Simulation summary

Within hybrid DFT (HSE06), intermetallic Co₂Sn₃ [P-3m1, #164] (remark: without LO-TO splitting) is found to have a top zone-centre optical mode of 234 cm^-1.
Within rVV10, yttrium aluminum hafnium nitride (YAl₃Hf₂N₄) [Cm, #8] (remark: doubtful: two programs disagree under rVV10) is found to have an Al₂HfN₂–Y₂HfN₂ mixing energy (R-3m endmembers as reference) of 60.47 meV/atom.
Rh2ZnAl [P4/mmm] was studied in DFT (LDA), where its volume per atom equals 12.8 Å^3/atom.
MgIn₂SeS₂Te [P1, #1] was studied in DFT (PBEsol) (remark: doubtful), where its static relative permittivity equals 10.2.